{"compound": "reaction Ru(C2H5)Cp(CO)2* → RuCp(CO)2* + C2H5* on Ru(0001) precovered with 10.1 O per nm²", "system": "1.59 nm² of surface per periodic cell", "method": "rev-vdW-DF2", "remark": "this method missed its lab check on clean surfaces' barriers", "transition-state energy relative to the adsorbed reactant [eV]": 0.80}
{"compound": "loss of one H atom from adsorbed CNH to the surface, forming CN* and H*, on Si-terminated TiSi2 (C54) (111)", "method": "RPBE//rev-vdW-DF2", "remark": "the surface itself rearranges", "transition-state energy relative to the adsorbed reactant [eV]": 0.96}
{"compound": "decomposition of adsorbed CF3CO to adsorbed CF3 and adsorbed CO on the Rh(111) surface", "method": "rev-vdW-DF2", "remark": "this method missed its lab check", "transition-state energy relative to the adsorbed reactant [eV]": 1.38}
{"compound": "reaction SiI2N(C(CH3)(NCH3))(CH3)* → SiIN(C(CH3)(NCH3))(CH3)* + I* on Sc/Si-terminated ScSi(010) (axes c < a < b)", "method": "r2SCAN+rVV10//rev-vdW-DF2", "remark": "the same calculation in rev-vdW-DF2 missed its lab check; the program warned about an electronic state; the saddle is mainly another motion than the bond's breaking", "transition-state energy relative to the adsorbed reactant [eV]": 0.09}
{"compound": "the reaction Ti(HBr)NBr* → TiNBr* + HBr* on N/Ti-terminated TiN(100)", "method": "r2SCAN+rVV10//rev-vdW-DF2", "remark": "the same calculation in rev-vdW-DF2 missed its lab check; freeing the products takes more than this barrier; the barrier may be far too high, as the path may not begin at the reactant's lowest pose; only an estimate, as no saddle converged; a reactant or product has no intact minimum", "transition-state energy relative to the adsorbed reactant [eV]": 0.08}
{"compound": "reaction Al(CH3)3* → Al(CH3)2* + CH3* on Al/Ni-terminated NiAl(110) precovered with 1.2 acac per nm²", "system": "1.64 nm² cell, acac: acetylacetonate", "method": "r2SCAN+rVV10//rev-vdW-DF2", "remark": "the same calculation in rev-vdW-DF2 missed its lab check on clean surfaces' barriers", "transition-state energy relative to the adsorbed reactant [eV]": 0.11, "ETS relative to the gas-phase reactant [eV]": -1.05}
{"compound": "*MoHO2Cl → *MoO2Cl + *H over Mo(110)", "method": "RPBE//rev-vdW-DF2", "remark": "the barrier may be too low, as DFT didn't follow the whole path", "transition-state energy relative to the adsorbed reactant [eV]": 0.75}
{"compound": "reaction IrO(cod)* → IrO* + cod* on Ir(211)", "system": "cod: 1,5-cyclooctadiene", "method": "RPBE//rev-vdW-DF2", "transition-state energy relative to the adsorbed reactant [eV]": 0.87}
{"compound": "reaction Mo((CH3)3CN)2(N(CH3)2)2* → Mo((CH3)3CN)2(N(CH3)2)* + N(CH3)2* on Si-terminated Mo3Si(110)", "method": "r2SCAN+rVV10//rev-vdW-DF2", "remark": "the same calculation in rev-vdW-DF2 missed its lab check; the barrier may be far too high, as the path may not begin at the reactant's lowest pose", "transition-state energy relative to the adsorbed reactant [eV]": 0.88, "ETS relative to the gas-phase reactant [eV]": -2.51}
{"compound": "the reaction SiH3N(C(CH3)(NCH3))(CH3)* → Me-amd* + SiH3* on Si-terminated MnP-type RhSi(011) (axes b < a < c)", "system": "Me-amd: N,N'-dimethylacetamidinate", "method": "rev-vdW-DF2", "remark": "this method missed its lab check; a lower path, on which other bonds change too, may exist; it probably has a faster way to split; only an estimate, as no saddle converged", "transition-state energy relative to the adsorbed reactant [eV]": 0.58, "ETS relative to the gas-phase reactant [eV]": -1.09}
{"compound": "splitting of surface-bound CH3C(O)CHC(CH2)O into surface-bound CH2C(O)CHC(CH2)O and one hydrogen adatom on the nickel/silicon-terminated (010) face of NiSi (b the shortest axis, c the longest)", "method": "rev-vdW-DF2", "remark": "this method missed its lab check", "transition-state energy relative to the adsorbed reactant [eV]": 0.89}
{"compound": "C2H2* → CHC* + H* on the Al-terminated θ-CuAl2(001) surface", "method": "RPBE//rev-vdW-DF2", "transition-state energy relative to the adsorbed reactant [eV]": 1.61, "ETS relative to the gas-phase reactant [eV]": -0.12}
{"compound": "reaction cyclo[CH2CH2CH2CHCHCH]* → chd* + H* on Al-terminated γ-TiAl(110)", "system": "chd: 1,3-cyclohexadiene", "method": "r2SCAN+rVV10//rev-vdW-DF2", "remark": "the same calculation in rev-vdW-DF2 missed its lab check; the slab's lower magnetic state isn't used", "transition-state energy relative to the adsorbed reactant [eV]": 1.06}
{"compound": "surface reaction SiI3CH2CHCH2_ads → SiI2CH2CHCH2_ads + I_ads on CoSi(100), Co/Si termination", "method": "RPBE//rev-vdW-DF2", "transition-state energy relative to the adsorbed reactant [eV]": 0.25, "ETS relative to the gas-phase reactant [eV]": -0.28}
{"compound": "the reaction AlHBr2* → AlBr2* + H* on W(110)", "method": "rev-vdW-DF2", "remark": "this method missed its lab check", "transition-state energy relative to the adsorbed reactant [eV]": 0.21, "ETS relative to the gas-phase reactant [eV]": -2.78}
{"compound": "*SiI2CH3 → *SiICH3 + *I over Cu(111)", "method": "optB88-vdW//rev-vdW-DF2", "remark": "the same calculation in rev-vdW-DF2 missed its lab check; the saddle is mainly another motion than the bond's breaking; further bonds break past the saddle; the top lies below the separated reactants or products", "transition-state energy relative to the adsorbed reactant [eV]": 0.31}
{"compound": "the reaction SiHOCH(CH2N(CH3)2)(CH3)* → SiOCH(CH2N(CH3)2)(CH3)* + H* on Ni(111)", "method": "rev-vdW-DF2", "remark": "this method missed its lab check", "transition-state energy relative to the adsorbed reactant [eV]": 0.04}
{"compound": "reaction Co(tmeda)Cl2* → Co(CH3N(CH2)CH2CH2N(CH3)CH3)Cl2* + H* on Si-terminated CoSi2(111)", "system": "tmeda: tetramethylethylenediamine", "method": "RPBE//rev-vdW-DF2", "transition-state energy relative to the adsorbed reactant [eV]": 1.21, "ETS relative to the gas-phase reactant [eV]": 0.88}
{"compound": "reaction AlH2(acac)* → AlH(acac)* + H* on Al/Co-terminated CoAl(110)", "system": "acac: acetylacetonate", "method": "r2SCAN+rVV10//rev-vdW-DF2", "remark": "the same calculation in rev-vdW-DF2 missed its lab check; the slab's lower magnetic state isn't used", "transition-state energy relative to the adsorbed reactant [eV]": 0.04, "ETS relative to the gas-phase reactant [eV]": -3.99}
{"compound": "splitting of chemisorbed CH3I into adsorbed CH3 and an iodine adatom on Al-terminated Al3Ti(110)", "method": "RPBE//rev-vdW-DF2", "transition-state energy relative to the adsorbed reactant [eV]": 0.69, "ETS relative to the gas-phase reactant [eV]": 0.68}
{"compound": "surface reaction MoO(NH2)Cl(ads) → MoOCl(ads) + NH2(ads) on Mo/N-terminated β-Mo2N(001)", "method": "r2SCAN+rVV10//rev-vdW-DF2", "remark": "the same calculation in rev-vdW-DF2 missed its lab check", "transition-state energy relative to the adsorbed reactant [eV]": 0.72}
{"compound": "surface reaction RhF5_ads → RhF4_ads + F_ads on RhAl(110), Al/Rh termination", "method": "rev-vdW-DF2", "remark": "this method missed its lab check", "transition-state energy relative to the adsorbed reactant [eV]": 0.02}
{"compound": "the reaction SiClF2* → SiClF* + F* on Si-terminated PtSi(011) (axes b < a < c)", "method": "r2SCAN+rVV10//rev-vdW-DF2", "remark": "the same calculation in rev-vdW-DF2 missed its lab check", "transition-state energy relative to the adsorbed reactant [eV]": 0.73}
{"compound": "elementary step cyclo[C(CCH2)CHCHCHCH]* ⟶ cyclo[C(CCH2)CCHCHCH]* + H* on the Ru/Si-terminated (110) facet of RuSi in the CsCl structure", "method": "optB88-vdW//rev-vdW-DF2", "remark": "the same calculation in rev-vdW-DF2 missed its lab check; the barrier may be too low, as DFT didn't follow the whole path", "transition-state energy relative to the adsorbed reactant [eV]": 0.91, "ETS relative to the gas-phase reactant [eV]": -1.44}